The point defect Cu(Ga) in CuAu-ordered Ga₀.₅Al₀.₅As (chemically ordered alloy, elemental reservoirs (Δμi = 0 for all species)) was studied in r2SCAN with HSE06 band edges (remark: not checked against measurements), where its formation energy (EF = Eg/2) equals 1.85 eV and its favoured charge state with the Fermi energy at the middle of the band gap equals -2 e.
Within r2SCAN+rVV10 with HSE06 band edges, interstitial Ru in rhombohedral Sb2Te3 in R-3m (with the pure elements as reservoirs) (remark: an unsure finite-size correction; a lower state may be missing; not checked against measurements) is found to have a formation energy (EF = Eg/2) of 1.54 eV and a favoured charge state with the Fermi energy at the middle of the band gap of -2 e.
The point defect Ba(Si) in zinc-blende silicon carbide (μi = μi(pure element) for every species) was studied in r2SCAN with HSE06 band edges (remark: not converged with the cell's size; not checked against measurements), where its formation energy (EF = Eg/2) equals 9.23 eV and its favoured charge state with the Fermi energy at the middle of the band gap equals 1 e.
Within hybrid DFT (HSE06), the point defect Znᵢ in cubic scandium oxide in Ia3̄ (μi = μi(pure element) for every species) (remark: a lower state may be missing; not checked against measurements) is found to have a formation energy (EF = Eg/2) of 2.32 eV, a favoured charge state with the Fermi energy at the middle of the band gap of 2 e, a formation energy in the +2 charge state with the Fermi level at the valence band maximum of -3.40 eV, a formation energy in the 0 charge state with the Fermi level at the valence band maximum of 5.74 eV and a formation energy in the -2 charge state with the Fermi level at the valence band maximum of 16.43 eV.
Within rev-vdW-DF2 with HSE06 band edges, the point defect Ni(Al) in zinc-blende aluminum phosphide (μi = μi(pure element) for every species) (remark: not checked against measurements) is found to have a formation energy (EF = Eg/2) of 2.51 eV and a favoured charge state with the Fermi energy at the middle of the band gap of 0.00 e.
Within r2SCAN with HSE06 band edges, the point defect C(Ga) in alpha-gallium nitride (μi = μi(pure element) for every species) (remark: not checked against measurements) is found to have a formation energy (EF = Eg/2) of 4.52 eV and a favoured charge state with the Fermi energy at the middle of the band gap of 1 e.
H on O's site in ceria (CeO2) in Fm-3m (with the pure elements as reservoirs) was studied in r2SCAN with HSE06 band edges (remark: not checked against measurements), where its formation energy (EF = Eg/2) equals 1.33 eV and its favoured charge state with the Fermi energy at the middle of the band gap equals 3 e.
The point defect Ti(Si) in α-silicon nitride in P31c (Wyckoff position 6c, 4-fold coordinated by N, mean distance 1.74 Å, elemental reservoirs) was studied in rev-vdW-DF2 with HSE06 band edges (remark: not checked against measurements), where its formation energy (EF = Eg/2) equals 0.13 eV and its favoured charge state with the Fermi energy at the middle of the band gap equals 0.00 e.